Simulation summary

According to r2SCAN on HSE06 geometries, the Mg-vacancy pair (MgGa–VP) in GaP (gallium(III) phosphide) (charge -3, spin 1/2, about Cs symmetry, nucleus: Mg with 3 P at 2.59 to 2.64 Å and 3 Ga at 2.80 to 2.95 Å, part of the defect, 2.94 Å from the atom with the most spin) has a ²⁵Mg NQCC of -2.92 MHz and a site spin magnetisation (Voronoi-cell integration) of 0.063 electrons. At the PBEsol on HSE06 geometries level, the Mg-Ti pair (MgIn–TiIn) in bixbyite indium(III) oxide (charge +1, spin 1/2, on the In site with 6 O at a mean 2.18 Å and the In site with 6 O at a mean 2.19 Å, about C1 symmetry, nucleus: Mg with 6 O at 2.07 to 2.48 Å, part of the defect, 2.48 Å from the atom with the most spin) (remark: a lower, rearranged state exists) shows a ²⁵Mg NQCC of 6.82 MHz and a site spin magnetisation (Voronoi-cell integration) of -0.002 electrons. At the PBEsol on HSE06 geometries level, the B-Li pair (BMg–LiMg) in MgO (magnesia) (charge +1, spin 1/2, about Cs symmetry, nucleus: Mg with 6 O at 2.00 to 2.20 Å, 2.2 Å from the atom with the most spin) (remark: HSE06, which gave the structure, may spread the hole too far) shows a ²⁵Mg NQCC of 1.30 MHz and a site spin magnetisation (Voronoi-cell integration) of 0.005 electrons.